C11H17NO2 (P21) by r2SCAN+rVV10 => bulk-to-shear modulus ratio 1.85, compressional wave velocity 4.62 km/s, transverse sound velocity 2.59 km/s, average speed of sound 2.89 km/s, Debye temperature 428 K, κ_L,min 1.4 W/m-K
CrMo4V (P4/mmm) by r²SCAN => enthalpy of formation 0.01 eV per atom
LaY2AlO (P4/mmm) by r²SCAN => imaginary part of the interband dielectric function at 3 eV 8.2, imaginary part of the interband dielectric function at 5 eV 4.8
GaPdTb (Pnma) by r²SCAN => principal component of the electric field gradient at the palladium site 11.5 ×10²¹ V/m², asymmetry parameter of the electric field gradient at Pd 0.25, magnitude of the Pd quadrupole coupling constant 184 MHz, highest NQR transition frequency for Pd 54.5 MHz, principal component of the electric field gradient at the gallium site 6.72 ×10²¹ V/m², asymmetry parameter of the electric field gradient at Ga 0.15
Al4O7Sn (Pmn21) by r²SCAN => O 2p PDOS per atom integrated over occupied states 5.2, centroid of the occupied O 2p PDOS (E_VBM = 0) -3.25 eV
Br5K2NORu (Pnma) by r2SCAN+rVV10 => closest O–N contact distance 1.14 Å, closest Ru–N contact distance 1.72 Å, closest Ru–Br contact distance 2.53 Å, closest K–Br contact distance 3.37 Å
Ba2P4Rb4Sn (Cc) by r2SCAN+rVV10 => theoretical minimum direct band gap 0.89 eV, theoretical E_g (with SOC) 0.89 eV
KCoTiSe3 (P21/m) by r²SCAN => E_hull 0.0 meV/atom, crystal binding energy relative to isolated atoms 4.09 eV per atom, calculated density 4.53 g/cm^3
Ca2Ta2O7 (calcium pyrotantalate) (Cmcm) by r²SCAN => E(VB) − E(VB−1) 0.03 eV
Cu3Ni4V (I4/mmm) by r²SCAN => vanadium 3d density of states at the Fermi energy per eV per vanadium atom 1.31, nickel 3d density of states at the Fermi energy per eV per nickel atom 0.70, copper 3d density of states at the Fermi energy per eV per copper atom 0.28
Pd2PtBi6 (P-31m) by r2SCAN+rVV10 => unscreened free-carrier plasma energy ħω_p 4.33 eV, lowest bare plasma energy over all polarisations 4.26 eV, energy of the lowest-lying plasmon 15.17 eV, Q_LSP (−ε′/ε″) at 633 nm 0.60, opaque-surface solar absorptance α_sol 29 %, visible transmittance T_vis at a film thickness of 10 nm 17 %
CPtV2 (P63/mmc) by r²SCAN => principal component of the electric field gradient at the vanadium site 0.54 ×10²¹ V/m², asymmetry parameter of the electric field gradient at V 0.00, magnitude of the V quadrupole coupling constant 0.676 MHz, highest NQR transition frequency for V 0.145 MHz, principal component of the electric field gradient at the carbon site 0.07 ×10²¹ V/m², asymmetry parameter of the electric field gradient at C 0.00
Fe3O8 (R-3m) by HSE06 => largest unsigned sphere-projected magnetic moment among iron sites 3.90 Bohr magnetons, largest unsigned sphere-projected magnetic moment among oxygen sites 0.29 Bohr magnetons
ZrCuGa (P63/mmc) by r²SCAN => 11 component of the elastic stiffness tensor in Voigt notation 248 GPa, 12 component of the elastic stiffness tensor in Voigt notation 81.6 GPa, 13 component of the elastic stiffness tensor in Voigt notation 94.7 GPa, 33 component of the elastic stiffness tensor in Voigt notation 164 GPa, 44 component of the elastic stiffness tensor in Voigt notation 82.9 GPa
CuNi2(PO4)2 (P-1) by r2SCAN+U => Cu 3d PDOS per atom integrated over occupied states 9.2, centroid of the occupied Cu 3d PDOS (E_VBM = 0) -3.40 eV, Ni 3d PDOS per atom integrated over occupied states 8.2, centroid of the occupied Ni 3d PDOS (E_VBM = 0) -2.48 eV, P 3p PDOS per atom integrated over occupied states 1.0, centroid of the occupied P 3p PDOS (E_VBM = 0) -5.44 eV
AlCo4Hf (F-43m) by r2SCAN + spin-orbit coupling => m_orb(Hf) for M ∥ a -0.021 Bohr magnetons, m_orb(Co) for M ∥ a 0.078 Bohr magnetons
Ba2Pd3RhSb4 (P-4m2) by r²SCAN => optical dielectric constant (real part, 633 nm) -3.6, imaginary part of the dielectric function at 633 nm 9.4
Ni15TiZn4 (P4/mmm) by r²SCAN => electronic DOS at the Fermi energy 0.61 per eV per atom
MnGe6Se8 (R-3) by r2SCAN+rVV10 => electron effective mass in the ab plane 1.7 m0, electron m* (∥ c) 0.98 m0
LaPd2Zn10 (Fmmm) by r²SCAN => magnitude of the Pd quadrupole coupling constant 108 MHz, highest NQR transition frequency for Pd 31.9 MHz
Hf2LaRh2 (I4/mmm) by r²SCAN => La 5d PDOS per atom integrated over occupied states 2.1, La 5d-band center vs. E_F (occupied states) -1.98 eV, La 4f PDOS per atom integrated over occupied states 0.1, La 4f-band center vs. E_F (occupied states) -1.65 eV, Hf 5d PDOS per atom integrated over occupied states 2.9, Hf 5d-band center vs. E_F (occupied states) -2.25 eV
Ag2Sn (C2/m) by r²SCAN => imaginary part of the interband dielectric function at 3 eV 7.8, imaginary part of the interband dielectric function at 5 eV 4.2
Mg2InTi3S8 (R-3m) by r²SCAN => magnitude of the In quadrupole coupling constant 74.3 MHz, highest NQR transition frequency for In 11.9 MHz, principal component of the electric field gradient at the titanium site 6.54 ×10²¹ V/m², asymmetry parameter of the electric field gradient at Ti 0.26, magnitude of the Ti quadrupole coupling constant 39.1 MHz, highest NQR transition frequency for Ti 8.31 MHz
O6Pt2Rb2Zn (C2/m) by r²SCAN => closest Pt–O contact distance 2.04 Å, closest Zn–O contact distance 2.12 Å, closest Rb–O contact distance 2.81 Å
C22H14O3 (P-1) by r2SCAN+rVV10 shifted to the HSE06 gap => E_onset (direct absorption, α = 1/μm) 3.77 eV, theoretical onset–gap separation (E_onset − E_gap) 0.03 eV, E_onset (direct absorption, α = 10/μm) 3.77 eV, linear absorption coefficient (direct transitions, 589 nm) 0.00 per μm, limiting efficiency of a 0.5-micrometre-thick solar cell based on the direct absorption spectrum 0.3 %
Cu2Rh3Sb (P-3m1) by r²SCAN => Bader partial charge averaged over Rh sites -0.39 e, Bader partial charge averaged over Cu sites 0.22 e, Bader partial charge averaged over Sb sites 0.72 e
Sr2CrPt4Ga3 (P-4m2) by r²SCAN => Ga 4p PDOS per atom integrated over occupied states 2.4, Ga 4p-band center vs. E_F (occupied states) -3.37 eV
KBe2(BO3)F2 (potassium beryllium fluoroborate) (R32) by r²SCAN => magnitude of the Be quadrupole coupling constant 0.239 MHz, highest NQR transition frequency for Be 0.120 MHz, principal component of the electric field gradient at the boron site 2.64 ×10²¹ V/m², asymmetry parameter of the electric field gradient at B 0.00, magnitude of the B quadrupole coupling constant 2.59 MHz, highest NQR transition frequency for B 1.29 MHz
AlMg2O6V (R3) by r²SCAN => bulk-to-shear modulus ratio 1.98, compressional wave velocity 8.48 km/s, transverse sound velocity 4.66 km/s, average speed of sound 5.19 km/s, Debye temperature 731 K, κ_L,min 2.2 W/m-K
Gd3O3Sb (C2/m) by r²SCAN => magnetic moment per atom 0.00 μB/atom
BaLaRh2Sb2 (P-3m1) by r2SCAN+rVV10 => intraband plasma frequency 3.58 eV, root mean square (RMS) electron velocity on the Fermi surface 4.26 ×10⁵ m/s, electrical resistivity times electron MFP 19.6 ×10⁻¹⁶ Ω m², lowest Drude plasma frequency 0.73 eV, ω_p,max 4.35 eV, ρ_0λ along the best axis 13.5 ×10⁻¹⁶ Ω m²
Ac2O2(SO4) (C2/c) by r²SCAN => hole mass along the b-axis 1.6 m0, hole effective mass along the c axis 2.3 m0